Calculated properties

Crystal & Space group & Case & Functional & Remark & Result \\
\hline
clean (110) surface of molybdenum & - & O atom (bonded to H and C, and to Mo of the surface) of intact adsorbed BuOH, surface coverage 0.89 nm⁻² & r2SCAN+rVV10 & - & O-H bond distance 0.97 Å; O-C bond distance 1.45 Å; adsorbate–substrate bond distance d(O–Mo) 2.23 Å; height h above the top non-H atom of the adsorbate-free slab 2.3 Å \\
MoBr$_{4}$ + SiH$_{3}$ → MoBr$_{3}$ + SiH$_{3}$Br TS (abstraction, gas phase) & - & quartet path & ωB97X-D3(BJ) & - & unsigned imaginary frequency ν$_{i}$ 114 cm-1; molybdenum–silicon interatomic distance for the additional bond joining the reactants 2.80 Å; Mo-Si Mayer bond order (extra bond between the reactants) 0.39; sum of Hirshfeld atomic charges Σq over the fragment from reactant 1 -0.05 e; net unpaired spin population on the atoms from the first reactant 2.80 \\
cubic Rh & No. 225 & boron interstitial defect (B$_\text{i}$), lowest-energy site, B coordinated by 6 Rh, relative to α-rhombohedral B & PBEsol on rescaled r2SCAN geometries & the same calculation in r2SCAN missed its lab check on heats of solution & E$_{sol}$ (no ZPE) -0.13 eV \\
HfZrO4 & Pc & S on O's site, an ordered alloy, in its lowest form at each charge & DD-r2SCAN & the supercell may bias an open shell's anisotropy; not checked against measurements & formation energy shift per percent of tensile biaxial (001) strain, q = -1, at E$_{F}$ = E$_{V}$ -240 meV/%; ∂E$_{form}$/∂ε for [100] uniaxial loading with free lateral relaxation, tensile strain positive, charge -1, Fermi energy at the VBM -48 meV/% \\